DFT results

compound; symmetry; system; theory; remark; result
WBaS₄; #88; -; HSE06; -; calculated band gap 2.27 eV
Be₂NdBN₃H; #190; -; r²SCAN; -; volume 9.8 Å³ per atom
V₈AgK₇Te₈O₄₈; #147; (0001)-oriented surface; r²SCAN; may be polar; surface energy 0.74 J/m²
GaLi₂C₃; #164; -; r²SCAN+rVV10; -; formation energy -0.07 eV per atom
Hf4TlGaPbN2; Pmn21; -; r²SCAN; -; "shear modulus 71 GPa; Young's modulus 176 GPa"
BeCdS₂; #29; -; r²SCAN+rVV10; -; bulk modulus 78 GPa
ZnCaBa₄Se₂O₁₂; #166; (101̄7)-oriented surface; r²SCAN; may be polar; surface energy 0.88 J/m²
CoTaTe2; Pmna; -; r²SCAN+rVV10; -; formation energy -0.30 eV per atom
ZnLiSi; #187; -; r²SCAN; -; magnetic moment 0.00 μB per atom
KMgBi; P4/nmm; (001) surface; r²SCAN+rVV10; -; surface energy 0.21 J/m²
Al₄La₇RbSi₄As₂Te₂; #166; -; r²SCAN+rVV10; -; magnetic moment 0.00 μB per atom
PdHf15O32; P1; (-311) surface; r²SCAN; -; surface energy 1.28 J/m²